Calculated properties

CaZn2GaAl (space group Imm2) by DFT-PBEsol -> lowest optical phonon at the zone centre (negative if imaginary) 103.3 cm⁻¹, electron-phonon coupling constant λ 0.382, electrons' mean free path at 300 K 10.73 nm